Simulation summary

Mg2Hg2S3Se [Cmm2] by DFT-PBEsol => ρ_calc 5.238 g cm⁻³, avg. NN distance r_NN 2.490 angstrom, length of lattice vector a 8.311 angstrom, unit-cell edge length b 8.335 angstrom, unit cell dimension c 5.720 angstrom, mean distance d_avg of the 4 nearest atoms from the Hg site 2.575 angstrom
Ru2AgCu4 [R3m] by OFR2 => DOS near E_F (about ±0.2 eV) 0.854 states/eV per atom
monoclinic Fe2Pt2PdNi2 [C2/m, no. 12], under uniaxial strain of -0.5% in the [001] direction by PET-OMat-S (machine-learned potential) => volume per atom 13 Å³/atom
Pt2NiSn [P4/mmm] by SevenNet-l3i5 (machine-learned potential) => bulk modulus K 181 GPa